Simulation summary

crystal & case & method & remark & Ga 2p3/2 binding energy (referenced to the vacuum level of the adsorbate-free surface, calibrated to one measured line) [eV] \\
\hline
bare β-Ga2O3(010) & surface Ga atom (bonded to 3 O, and to N of the adsorbate; 0.2 Å below the adsorbate-free surface's top heavy atom; one of 2 alike) beside the adsorbed product of the step Hf(NMe2)4 → Hf(NMe2)3* + NMe2*, coverage 0.73 per nm² & PBEsol ΔSCF on r2SCAN+rVV10 geometries & its lab check passed, but had no case like this; the surface is metastable, as it has a lower form; its calibration, in a metal, may not carry over; the product may have lower forms & 1122.98 \\